## trigonal ZrScCS (No. 164)
r2SCAN results
ε_2 at 3 eV excluding the intraband (Drude) term: 8.8
ε_2 at 5 eV excluding the intraband (Drude) term: 7.6

## cubic Al₂PtTi₃C (No. 227)
r2SCAN results
ε_2 at 0.5 eV excluding the intraband (Drude) term: 63
ε_2 at 0.75 eV excluding the intraband (Drude) term: 56
ε_2 at 1 eV excluding the intraband (Drude) term: 34
ε_2 at 1.25 eV excluding the intraband (Drude) term: 21
ε_2 at 1.5 eV excluding the intraband (Drude) term: 22
ε_2 at 2 eV excluding the intraband (Drude) term: 19

## tetragonal Pd₃Mo₂ (No. 139)
r2SCAN results
ε_2 at 3 eV excluding the intraband (Drude) term: 20
ε_2 at 5 eV excluding the intraband (Drude) term: 8.7

## La3Pd8Au (R3m)
r2SCAN results
ε_2 at 3 eV excluding the intraband (Drude) term: 16
ε_2 at 5 eV excluding the intraband (Drude) term: 8.6

## rhombohedral SnAg₆ (No. 166)
r2SCAN results
ε_2 at 3 eV excluding the intraband (Drude) term: 8.3
ε_2 at 5 eV excluding the intraband (Drude) term: 3.4

## Y4GaCTe (Cmcm)
r2SCAN results
ε_2 at 0.5 eV excluding the intraband (Drude) term: 39
ε_2 at 0.75 eV excluding the intraband (Drude) term: 23
ε_2 at 1 eV excluding the intraband (Drude) term: 21
ε_2 at 1.25 eV excluding the intraband (Drude) term: 20
ε_2 at 1.5 eV excluding the intraband (Drude) term: 20
ε_2 at 2 eV excluding the intraband (Drude) term: 14

## tetragonal ZnCo₂ (No. 139)
r2SCAN results
ε_2 at 0.5 eV excluding the intraband (Drude) term: 29
ε_2 at 0.75 eV excluding the intraband (Drude) term: 17
ε_2 at 1 eV excluding the intraband (Drude) term: 15
ε_2 at 1.25 eV excluding the intraband (Drude) term: 17
ε_2 at 1.5 eV excluding the intraband (Drude) term: 16
ε_2 at 2 eV excluding the intraband (Drude) term: 16

## hexagonal Ga₆Rh₄Sr (No. 187)
r2SCAN results
ε_2 at 0.5 eV excluding the intraband (Drude) term: 115
ε_2 at 0.75 eV excluding the intraband (Drude) term: 69
ε_2 at 1 eV excluding the intraband (Drude) term: 57
ε_2 at 1.25 eV excluding the intraband (Drude) term: 37
ε_2 at 1.5 eV excluding the intraband (Drude) term: 23
ε_2 at 2 eV excluding the intraband (Drude) term: 18

## monoclinic Pd₃Mg₂P₂ (No. 12)
r2SCAN results
ε_2 at 0.5 eV excluding the intraband (Drude) term: 42
ε_2 at 0.75 eV excluding the intraband (Drude) term: 40
ε_2 at 1 eV excluding the intraband (Drude) term: 30
ε_2 at 1.25 eV excluding the intraband (Drude) term: 20
ε_2 at 1.5 eV excluding the intraband (Drude) term: 18
ε_2 at 2 eV excluding the intraband (Drude) term: 14

## CaAg2Ga2 (P4/nmm)
r2SCAN results
ε_2 at 0.5 eV excluding the intraband (Drude) term: 64
ε_2 at 0.75 eV excluding the intraband (Drude) term: 44
ε_2 at 1 eV excluding the intraband (Drude) term: 25
ε_2 at 1.25 eV excluding the intraband (Drude) term: 21
ε_2 at 1.5 eV excluding the intraband (Drude) term: 20
ε_2 at 2 eV excluding the intraband (Drude) term: 9.2

## CuAgAl2 (P4/mmm)
r2SCAN results
ε_2 at 0.5 eV excluding the intraband (Drude) term: 68
ε_2 at 0.75 eV excluding the intraband (Drude) term: 89
ε_2 at 1 eV excluding the intraband (Drude) term: 53
ε_2 at 1.25 eV excluding the intraband (Drude) term: 33
ε_2 at 1.5 eV excluding the intraband (Drude) term: 24
ε_2 at 2 eV excluding the intraband (Drude) term: 16

## Ba3In2Ga2Ge4 (P-3m1)
r2SCAN results
ε_2 at 0.5 eV excluding the intraband (Drude) term: 23
ε_2 at 0.75 eV excluding the intraband (Drude) term: 6.5
ε_2 at 1 eV excluding the intraband (Drude) term: 6.9
ε_2 at 1.25 eV excluding the intraband (Drude) term: 14
ε_2 at 1.5 eV excluding the intraband (Drude) term: 17
ε_2 at 2 eV excluding the intraband (Drude) term: 14